Simulation summary

| Crystal | Symmetry | System | Functional | Remark | Substitution energy [eV] |
|---|---|---|---|---|---|
| monoclinic ordered Ba0.5Sr0.25Ca0.25 | Cm | Zr-on-Ca substitution (ZrCa), 1/9 substitution | DFT-PBEsol | doubtful: a missing or small moment may come from starting with too little spin, or none | 2.34 |
| trigonal Co8Nb3Pt | P3m1 | Ta-on-Nb substitution (TaNb) (next to 12 Co, 1 Nb and 3 Pt), 1/9 substitution | DFT-PBEsol | not the ground state | -0.19 |